Simulation summary

gas-phase reaction Al(CH3CH(CH3)O)(C2H5)2 → AlH(CH3CH(CH3)O)(C2H5) + C2H4 / transition-state theory on PBE0-D3(BJ) with Lindemann falloff (remark: the same calculation in ωB97M-V missed its lab check on main-group rates) / log10 of the rate constant in s⁻¹ (300 °C, in 100 Pa of N2) -0.7
bixbyite In2O3 [Ia-3], As on O's site, charge +1, As relaxed off the site, no free-carrier scattering / r2SCAN + T-matrix and Boltzmann transport (remark: this method missed its lab check on dopants that give free carriers; the defect's scattering is probably a little low) / lattice thermal conductivity at 300 K (1e17 defects/cm³) 13.4 W/(m K) / lattice thermal conductivity at 300 K (1e18 defects/cm³) 13.3 W/(m K) / lattice thermal conductivity at 300 K (1e19 defects/cm³) 12.7 W/(m K) / lattice thermal conductivity at 300 K (1e20 defects/cm³) 9.63 W/(m K)